DFT results

Compound; Space group; Case; experiment; Functional; Remark; Result
delafossite LaCuO2; -; (10-10)-oriented surface, 7.8 Å thin film; -; PBE; -; surface energy 1.48 J/m2
TiMoN2; P-6m2; (11-20)-oriented surface, 8.7 Å thin film; -; PET-MAD-S 1.6 (machine-learned potential); -; surface energy 2.29 J/m2
LiAl5O8; Pmna; neutral aluminum vacancy (VAl) (site 3 of 3), 28-atom host supercell; -; PBE; -; "net spin moment of the cell 3 μB; largest spin moment on one atom 0.512 μB"
ordered Ga0.5Al1.5O3; R3; neutral oxygen vacancy (VO) (site 2 of 2), 40-atom supercell, elemental reference states; -; SevenNet-l3i5 (machine-learned potential); -; formation energy 6.97 eV
WMo3Se2Te6; P3m1; Bi substituting for Mo (site 1 of 3), 1 in 9; -; LDA; doubtful: it includes the strain energy of another functional's geometry; substitution energy 3.43 eV
RbCd4As3; R-3m; (11-20)-oriented surface, 11.2 Å thin film; -; PBE; -; density of states within about 0.2 eV of the Fermi level 0.064 states/eV per atom
Ru; -; (0001) film, about 9 Å thick, with Pd for the outermost Ru; -; PBEsol; -; work function 5.21 eV
ordered TiSi0.5Ge0.5; Pmn2_1; (100)-oriented surface, 5.5 Å thin film; -; rSCAN; doubtful: it includes the strain energy of another functional's geometry; surface energy 1.74 J/m2
Sn3SiGe2O12; P2; -; -; r2SCAN+D3(BJ); doubtful: it includes the strain energy of another functional's geometry; formation energy -1.84 eV/atom
In2CTe; R3m; Cl substituting for Te, 1 in 7; -; PBEsol; -; substitution energy -0.53 eV
D024 HfPd3; P63/mmc; neutral Hf vacancy (site 2 of 2), 32-atom cell; -; PBEsol; -; density of states within about 0.4 eV of the Fermi level 0.365 states/eV per atom
Ge4TeSe3; -; sheet; -; HSE06; -; electron affinity 3.11 eV
In3GaTeSe3; Cm; nanosheet, 1 ML; -; PBEsol+D3(BJ); doubtful; ionization potential 5.96 eV
HfMo; Cmmm; (010)-oriented surface, 9.8 Å thin film; -; PBE; -; surface energy 1.59 J/m2
In2Al5AsSb6; P1; neutral In interstitial, 28-atom cell; -; PBE+D3; -; "calculated widest gap near the Fermi level 0.571 eV; calculated gap between filled and empty levels 0.000 eV"
GaP (gallium phosphide); -; (110)-oriented surface, 5.8 Å thin film; bulk GaP (zincblende, F-43m): band gap = 2.3 eV (300 K); WC; -; calculated band gap 0.49 eV